Calculated properties

| formula | theory | remark | result | experiment |
|---|---|---|---|---|
| Si1−xGex (x = 0.875)/Si1−xGex (x = 0.28125) interface, strained to Si (001) | HSE06 + SOC | - | electron barrier from the first layer into the second -0.243 eV; hole barrier from the first layer into the second 0.624 eV; calculated first layer's gap 0.534 eV; calculated second layer's gap 0.915 eV | - |
| InxGa1−xAs (x = 0.25)/GaAs interface, strained to GaAs (001) | HSE06 + SOC | - | electron barrier from the first layer into the second 0.242 eV; hole barrier from the first layer into the second 0.113 eV; calculated first layer's gap 0.950 eV; calculated second layer's gap 1.30 eV | - |
| Al0.625Ga0.375As0.5Sb0.5/InAs1−xPx (x = 0.5) interface, strained to InP (001) | HSE06 + SOC | - | electron barrier from the first layer into the second -0.965 eV; hole barrier from the first layer into the second 0.241 eV; calculated first layer's gap 1.56 eV; calculated second layer's gap 0.834 eV | - |
| CdSe1−xTex (x = 0.8125)/CdTe interface, strained to CdTe (110) | HSE06 + SOC | - | electron barrier from the first layer into the second 0.237 eV; hole barrier from the first layer into the second -0.0626 eV; calculated first layer's gap 1.09 eV; calculated second layer's gap 1.27 eV | - |
| In0.375Al0.125Ga0.5As0.375Sb0.625/Al0.5Ga0.5As0.375Sb0.625 interface, strained to InAs (001) | HSE06 + SOC | - | electron barrier from the first layer into the second 0.505 eV; hole barrier from the first layer into the second 0.0917 eV; calculated first layer's gap 0.498 eV; calculated second layer's gap 1.09 eV | - |
| β-Al0.5In0.25Ga1.25O3/β-(AlxGa1−x)2O3 (x = 0.25) interface, strained to β-Al0.5Ga1.5O3 (001) | a dielectric-dependent hybrid + SOC | - | electron barrier from the first layer into the second 0.239 eV; calculated first layer's gap 5.24 eV; calculated second layer's gap 5.55 eV | - |
| In0.3125Al0.6875As0.1875Sb0.8125/GaSb interface, strained to InAs (110) | HSE06 + SOC | - | electron barrier from the first layer into the second -0.279 eV; hole barrier from the first layer into the second -0.308 eV; calculated first layer's gap 1.21 eV; calculated second layer's gap 0.619 eV | - |
| GaAs/GaP interface, strained to GaAs0.125P0.875 (001) | HSE06 + SOC | - | electron barrier from the first layer into the second 0.00150 eV; hole barrier from the first layer into the second 0.680 eV; calculated first layer's gap 1.47 eV; calculated second layer's gap 2.15 eV | - |
| InxGa1−xSb (x = 0.5)/In0.375Al0.625As0.375Sb0.625 interface, strained to GaSb (001) | HSE06 + SOC | - | electron barrier from the first layer into the second 0.280 eV; hole barrier from the first layer into the second 0.585 eV; calculated first layer's gap 0.328 eV; calculated second layer's gap 1.19 eV | - |
| AlSb/AlAs1−xSbx (x = 0.75) interface, strained to AlSb (001) | HSE06 + SOC | - | electron barrier from the first layer into the second -0.273 eV; hole barrier from the first layer into the second 0.0304 eV; calculated first layer's gap 1.54 eV; calculated second layer's gap 1.30 eV | - |
| In0.0625Ga0.9375As0.6875Sb0.3125/AlAs1−xSbx (x = 0.25) interface, strained to AlAs0.75Sb0.25 (110) | HSE06 + SOC | - | electron barrier from the first layer into the second 0.276 eV; hole barrier from the first layer into the second 0.588 eV; calculated first layer's gap 0.759 eV; calculated second layer's gap 1.62 eV | - |
| CdSe/HgxCd1−xSe (x = 0.5625) interface, strained to CdSe (001) | HSE06 + SOC | - | electron barrier from the first layer into the second -0.655 eV; hole barrier from the first layer into the second -0.330 eV; calculated first layer's gap 1.39 eV; calculated second layer's gap 0.403 eV | - |
| Si1−xGex (x = 0.71875)/Ge interface, strained to Ge (110) | HSE06 + SOC | - | electron barrier from the first layer into the second 0.0273 eV; hole barrier from the first layer into the second -0.189 eV; calculated first layer's gap 0.878 eV; calculated second layer's gap 0.716 eV | - |
| GaAs/Al0.5Ga0.5As0.5P0.5 interface, strained to GaAs (001) | HSE06 + SOC | - | electron barrier from the first layer into the second 0.125 eV; hole barrier from the first layer into the second 0.444 eV; calculated first layer's gap 1.30 eV; calculated second layer's gap 1.87 eV | - |
| ZnxCd1−xSe (x = 0.4375)/Zn0.0625Cd0.25Mg0.6875Se interface, strained to InP (001) | HSE06 + SOC | - | electron barrier from the first layer into the second 0.574 eV; hole barrier from the first layer into the second 0.525 eV; calculated first layer's gap 1.68 eV; calculated second layer's gap 2.78 eV | - |
| AlxGa1−xAs (x = 0.125)/AlxGa1−xAs (x = 0.8125) interface, strained to GaAs (001) | HSE06 + SOC | - | electron barrier from the first layer into the second 0.125 eV; hole barrier from the first layer into the second 0.403 eV; calculated first layer's gap 1.44 eV; calculated second layer's gap 1.97 eV | - |
| GaP/GaAs1−xPx (x = 0.5) interface, strained to GaP (001) | HSE06 + SOC | - | electron barrier from the first layer into the second -0.0109 eV; hole barrier from the first layer into the second -0.392 eV; calculated first layer's gap 2.22 eV; calculated second layer's gap 1.82 eV | - |
| AlSb/InAs on GaSb(001) | HSE06 + SOC | - | electron barrier from the first layer into the second -1.39 eV; hole barrier from the first layer into the second 0.195 eV; calculated first layer's gap 1.46 eV; calculated second layer's gap 0.263 eV | the interface of AlSb with InAs: conduction band offset 1.35 eV (AlSb's edge is the higher, InAs Gamma minimum to AlSb X minima), valence band offset 0.13 eV (in size) |
| AlAs1−xPx (x = 0.375)/AlAs interface, strained to AlAs0.625P0.375 (001) | HSE06 + SOC | - | electron barrier from the first layer into the second 0.0664 eV; hole barrier from the first layer into the second -0.216 eV; calculated first layer's gap 2.03 eV; calculated second layer's gap 1.88 eV | - |
| InxGa1−xAs (x = 0.8125)/In0.6875Al0.25Ga0.0625As0.9375P0.0625 interface, strained to InP (001) | HSE06 + SOC | - | electron barrier from the first layer into the second 0.347 eV; hole barrier from the first layer into the second 0.203 eV; calculated first layer's gap 0.421 eV; calculated second layer's gap 0.972 eV | - |
| In0.125Ga0.875As/Al0.75Ga0.25As on AlAs0.9375P0.0625(001) | HSE06 + SOC | - | electron barrier from the first layer into the second 0.393 eV; hole barrier from the first layer into the second 0.483 eV; calculated first layer's gap 1.09 eV; calculated second layer's gap 1.96 eV | - |
| PbSnO3/KNbO3 interface, strained to Y0.5Bi0.5ScO3 (001) | a dielectric-dependent hybrid + SOC | this method failed a lab check: barrier for electrons | electron barrier from the first layer into the second -0.677 eV | - |
| GaAs1−xPx (x = 0.1875)/AlAs1−xPx (x = 0.3125) interface, strained to GaAs (001) | HSE06 + SOC | - | electron barrier from the first layer into the second -0.158 eV; hole barrier from the first layer into the second 0.629 eV; calculated first layer's gap 1.46 eV; calculated second layer's gap 1.93 eV | - |
| InxGa1−xP (x = 0.25)/Al0.8125Ga0.1875As0.125P0.875 interface, strained to GaP (001) | HSE06 + SOC | - | electron barrier from the first layer into the second -0.407 eV; hole barrier from the first layer into the second 0.472 eV; calculated first layer's gap 2.02 eV; calculated second layer's gap 2.09 eV | - |